Formula	Symmetry	Theory	Remark	Energy of mixing from La2O3 and Ga2O3 in the Pbcn structure [meV/atom]
GaLa₇O₁₂	P1	DFT-PBEsol	doubtful: the cell and its end members may not have kept one structure	26.82
orthorhombic LaGaO3	Pnma	DFT-r2SCAN	doubtful: the cell and its end members may not have kept one structure	-147.4